Simulation summary

At the rev-vdW-DF2 level, MoF2 adsorbed on O-precovered Mo(110) with 6.2 O atoms per nm² (1.12 nm² cell) (remark: the layer rearranges into a higher form than its reference, and a lower one may exist) shows a shortest adsorbate-surface Mo-Mo bond length of 2.44 Å, a closest F(ads)–Mo(surf) contact of 2.21 Å and a r_max(Mo–F), adsorbate-internal bonds of 2.01 Å.